First-principles data

When trichloro(cyclopentadienyl)hafnium adsorbed on a full inhibitor layer of aniline (bound by aniline + OH* → C6H6N* + H2O; 4.2 per nm²) on non-crystalline HfO₂ with 6.7 surface OH groups per square nanometer (1.19 nm² periodic slab, gas held at 10 Pa) is calculated with transition-state theory on r²SCAN+rVV10 (remark: not checked against measurements; one patch of a glass that a learned potential made; with estimated vibrations), the log10(θ) at adsorption-desorption equilibrium for the intact molecule, 250 °C, reactions ignored is -9.0.
When (cyclopentadienyl)tris(dimethylamido)hafnium adsorbed on a full inhibitor layer of butanethiol (bound by BuSH → C4H9S* + ½ H2; 6.1 per nm²), less one molecule per cell, on clean tungsten (110) surface (1.48 nm² periodic slab, gas held at 10 Pa) is calculated with transition-state theory on optB88-vdW//r²SCAN+rVV10 (remark: not checked against measurements; the reference layer relaxed to a lower form; with estimated vibrations), the log10(θ) at adsorption-desorption equilibrium for the intact molecule, 250 °C, reactions ignored is -8.1.